Calculated properties

amorphous In-Ga oxide (In:Ga = 1:1), O atom (bonded to 2 In and 1 Ga; 3.28 Å from the defect) at an O vacancy holding one H (charge +1; as H on metal; the missing O was bonded to 1 In and 2 Ga; nearest metals Ga at 1.9 Å, In at 2.2 Å, Ga at 2.4 Å, Ga at 2.9 Å and Ga at 3.5 Å) / HSE06 on r2SCAN geometries (remark: such values missed their lab check; a learned potential made the glass) / ¹⁷O quadrupole coupling constant (C_Q) 4.52 MHz
ordered In0.5Al0.5P (space group P-4m2, tetragonal), Nb-on-In substitution, atoms exchanged with reservoirs of the pure elements / rev-vdW-DF2 with HSE06 band edges (remark: not checked against measurements) / defect formation energy at mid-gap 1.35 eV / defect charge state q (EF at midgap) 0.00 e
amorphous InGaZnO4, O atom (bonded to 2 In, 1 Ga and 1 Zn; 2.81 Å from the defect) at an O vacancy holding one H (charge -1; as H on metal; the missing O was bonded to 1 In and 2 Ga; nearest metals Ga at 1.7 Å, Ga at 1.8 Å, In at 2.4 Å, Zn at 2.8 Å and Zn at 3.2 Å) / HSE06 on r2SCAN geometries (remark: such values missed their lab check; a learned potential made the glass; metals trap two of the electrons, and in HSE06 such forms are almost never as stable as charge +1) / ¹⁷O quadrupole coupling constant (C_Q) 5.01 MHz
amorphous In-Ga-Zn-O (In:Ga:Zn = 2:1:3), O atom (bonded to 3 In and 1 Zn; 2.71 Å from the defect) at an O vacancy holding one H (charge -1; as H on metal; the missing O was bonded to 2 In and 2 Zn; nearest metals Zn at 1.5 Å, In at 1.7 Å, Zn at 2.1 Å, In at 2.5 Å and In at 3.5 Å) / LAK on r2SCAN geometries (remark: such values missed their lab check; a learned potential made the glass; it may ionize in a larger cell; metals trap two of the electrons, and in HSE06 such forms are almost never as stable as charge +1) / ¹⁷O quadrupole coupling constant (C_Q) 0.43 MHz
H_i near the interfaces of the ZrO2/SiO2/Si(001) stack, 0.3 Å into the amorphous SiO2 from interface 4, the lower (001) face of Si against SiO2, bonded to 1 O at charge +1, bonded to 1 Si at charge -1, Fermi level at the VBM of Si, against H2 molecules / DFT (r2SCAN) (remark: one site in one model; its depth differs with its charge; not checked against measurements) / E_f (q = +1) 0.64 eV / E_f (q = -1) 1.06 eV
Mg-doped monoclinic ZrO2 (P21/c) with 3.12% of cation sites doped, charge-compensating O vacancies on 1.56% of O sites and uncompensated O vacancies on a further 3.12%, fully relaxed, single Zr31MgO61 SQS / DFT-PBEsol (remark: not checked against measurements) / smallest of the three pseudocubic lattice parameters 5.132 angstrom / second-longest pseudocubic lattice parameter 5.188 angstrom / max(apc, bpc, cpc) 5.293 angstrom
bare monoclinic-phase HfO2 (001) substrate, surface Hf atom (bonded to 5 O, and to Cl of the adsorbate; 0.8 Å below the adsorbate-free surface's top heavy atom; one of 2 alike) beside intact adsorbed TiCl4, coverage = 0.95/nm2 / r2SCAN on r2SCAN+rVV10 geometries (remark: the surface is metastable, as it has a lower form; at best metastable, as a reacted form is lower) / Hf Bader charge (ground state) 2.60 e / Bader charge on core-ionised Hf, counting the hole's positive charge 2.72 e / highest minus lowest initial-state Hf 4f7/2 core-level shift (CLS) among like atoms 0.16 eV
thermal ALD of Ir on Ir(111) from Ir(Me-amd)(CO)2, then AlH3(N(CH3)3), doses: 10 Pa for 2 s then 100 Pa for 10 s, with 5 s purges, Me-amd: N,N'-dimethylacetamidinate / a mean-field microkinetic model on RPBE//rev-vdW-DF2 (worse than guessing on published processes) (remark: this model missed its lab check; the model has no sink for the precursor's carbon, so any that stays limits growth; the cycles deposit an excess of the co-reactant's metal, off the film's composition, with solid IrAl favoured; the co-reactant alone keeps depositing its own metal; not yet steady) / net growth per cycle of iridium at a deposition temperature of 300 °C 1.2 atoms/nm²
ZrSi2 (space group Cmcm, orthorhombic), Os-on-Zr substitution, Δμi ≤ 0 and vacancy E_f ≥ 0 as the only bounds on the rich limits, no limits from other compounds / PBEsol on r2SCAN geometries (remark: not checked against measurements) / defect formation energy of dissolved Os, Zr-rich chemical potentials, bulk Os reference 3.50 eV / defect formation energy of dissolved Os, Si-rich chemical potentials, bulk Os reference 1.22 eV
amorphous Ga-Zn oxide (Ga:Zn = 1:5), O atom (neighbours Zn at 1.97 Å (which has 4 O), Zn at 2.03 Å (4 O), Zn at 2.03 Å (4 O), Zn at 2.12 Å (4 O); 2.58 Å from the defect) at interstitial H (charge -1; as H on metal; nearest metals Zn at 1.5 Å, Zn at 2.0 Å, Zn at 2.7 Å, Zn at 2.8 Å and Zn at 3.0 Å) / r2SCAN ΔSCF (remark: not checked against measurements; a learned potential made the glass; usually not the lowest form at this charge; without the cell's charged background, about 0.2 eV higher per unit of positive charge) / O 1s core-level shift (CLS) from the mean O binding energy in the pristine film -0.60 eV
gas-phase reaction Ti(C5Me5)H3 → Ti(C5Me5)H2 + H / PBE0-D3(BJ) (remark: not checked against measurements; a structure keeps a stray imaginary mode) / reaction entropy change at 298 K, 1 bar 134 J/(mol K)
Si cluster model SiH(SiH3)(OH)-H undergoing Si-H oxidation by peroxyacetic acid in water, explicit solvation by 3 further H2O, 1 mol/L etchant, a pathway other than the lowest identified, oxidation proceeding in one step / ωB97M-V/SMD//B3LYP-D4 (remark: this method missed its lab check; probably too high, as this functional overestimates saddles with a long O-O bond) / Gibbs free energy barrier at 25 °C (largest rise from the reactants or any preceding minimum) 134.2 kJ/mol
polar orthorhombic (Pca21) Hf0.5Zr0.5O2 with Pr on 12.5% of the cation sites and compensating vacancies on 3.12% of the O sites, stress-free, one quasi-random Hf14Zr14Pr4O62 cell, single domain, axis 1 the long one and 3 along the polarization as counted from fluorite / DFT (r2SCAN) (remark: not checked against measurements) / piezoelectric constant e33 -0.94 C/m2 / piezoelectric constant e31 -0.82 C/m2 / piezoelectric constant e32 -1.20 C/m2 / piezoelectric constant e15 0.04 C/m2 / piezoelectric constant e24 0.67 C/m2
zincblende Si0.5Ge0.5, Y-on-Si substitution, an ordered alloy, charge 0, spin 1/2, about Cs symmetry, nucleus: Si with 4 Ge at 2.39 to 2.40 Å, 5.5 Å from the atom with the most spin, mean of 3 alike / PBEsol on HSE06 geometries (remark: sensitive to the k-mesh; rough, as it's sensitive to the k-mesh; the isotropic part lacks core polarization) / ²⁹Si isotropic hyperfine coupling constant -15.4 MHz / anisotropic part b of the silicon-29 hyperfine interaction (where A∥ = a + 2b) -2.19 MHz
Ca and Ge co-doped wurtzite GaN (4.17% and 4.17% of cation sites, respectively), fully relaxed, one Ga44Ca2Ge2N48 SQS, lowest unconstrained polarization switching pathway found for 48 f.u. / HSE06 on r2SCAN+rVV10 geometries (remark: not checked against measurements) / polarisation switching barrier 101.7 meV per formula unit
Ti on Si's site near the interface of SiO2 on Si3N4, 1.1 Å into the amorphous SiO2 from interface 2, at a site bonded to 1 N + 3 O / hybrid DFT (HSE06) (remark: one site in one model; this method missed its lab check) / Fermi-contact term A_iso for Ti-47, atom of highest spin density, q = -1 30.1 MHz